DFT results

Crystal & Space group & System & Theory & Result \\
\hline
MnFePtNi9 & P4mm, No. 99 & - & SevenNet-0 (machine-learned potential) & incompressibility 199 GPa \\
WMo3 & P2/m, No. 10 & +1.5% biaxial strain parallel to (001), zero out-of-plane strain & SevenNet-l3i5 (machine-learned potential) & E(ε) − E(0) 12.88 meV per atom; direction-averaged in-plane stress σip (positive for tension) 8.275 GPa \\
PbWS4 & I4_1/a, No. 88 & - & GGA-PBEsol & V/N 24.5 A^3/atom \\
TiCuAl & P3m1, No. 156 & - & r²SCAN & formation energy -0.06 eV per atom \\
SiGe3O8 & C2, No. 5 & +2% [100] uniaxial strain & GGA-PBEsol & longest O bond length in the first coordination shell 1.758 Å; ⟨ε⊥⟩ -0.327 % \\
Ge2Si & I-4m2, No. 119 & biaxial ε∥ = -1%, (001) plane & HSE06@PBE & theoretical band gap 0.95 eV \\
ZnCdHg2S2Te2 & P3m1, No. 156 & biaxial ε∥ = -1%, (0001) plane & LDA & V/N 27.0 A^3/atom \\
GeS (germanium monosulfide) & R3m, No. 160 & biaxial ε∥ = -2%, (0001) plane & rev-vdW-DF2 & frequency of the lowest Γ-point optical mode (negative values denote imaginary frequencies) 147.0 cm⁻¹ \\